First-principles data

Task: estimate the DFT (PBE) result for Zr₂CrSi₆ (C222) (ε_biax = -1.2% in the (100) plane).
Answer: a 4.830 Å, lattice constant b 8.433 Å, c lattice constant 6.582 Å, mass per unit volume 4.992 g/cm3, mean nearest-neighbour distance 2.533 Å and shortest Zr–X distance (X in the first shell) 2.629 Å

Q: What does DFT (PBEsol) give for γ''-iron mononitride?
A: The a is 4.175 Å, the mass per unit volume is 6.375 g/cm3, the mean nearest-neighbour distance is 1.808 Å, the shortest Fe–X distance (X in the first shell) is 1.808 Å and the longest Fe–neighbour distance in the first coordination sphere is 1.808 Å.
Measurements on it find a = 4.307 Å (zincblende).

Q: What does PBE+D3(BJ) give for NbMoS₂Se₂ (P3m1)?
A: The a is 3.286 Å, the c lattice constant is 12.30 Å, the mass per unit volume is 5.928 g/cm3, the mean nearest-neighbour distance is 2.475 Å, the shortest Se–X distance (X in the first shell) is 2.539 Å and the longest Se–neighbour distance in the first coordination sphere is 2.584 Å.

Task: estimate the DFT (PBE) result for Li₂LaIn (Fm3̄m).
Answer: a 7.129 Å, mass per unit volume 4.906 g/cm3 and mean nearest-neighbour distance 3.087 Å